1. Ti$_2$MnNiSi$_2$ (Pmn2$_1$, No. 31), (110) slab: r2SCAN+rVV10 surface formation energy 2.62 J/m^2
2. B$_5$AsN$_4$ (P1, No. 1): r2SCAN+rVV10 crystallographic density D$_x$ 3.17 g/cm³, E$_{compound}$ − E$_{competing}$ phases 69 meV per atom, cohesive energy (E$_{coh}$) 6.46 eV per atom
3. BiNi$_2$TiO$_6$ (R$\bar{3}$, No. 148): r2SCAN+U+rVV10 ΔE$_f$ -1.82 eV per atom
4. NbOF (P21/c), no spin: r2SCAN average volume per atom 13.0 A^3/atom
5. FeAlSb (P3m1, No. 156): r2SCAN+rVV10 average volume per atom 18.1 A^3/atom
6. LiHoGe (P$\bar{6}$2m, No. 189): r2SCAN (remark: 4f moments left out) net spin moment 0.00 Bohr magnetons per atom
7. Mo3C2H (P-6m2): r2SCAN ΔE$_f$ -0.11 eV per atom
8. Mg$_4$(BH$_4$)(BO$_3$)$_2$F (P2, No. 3): r2SCAN ε$_{inf}$ 2.08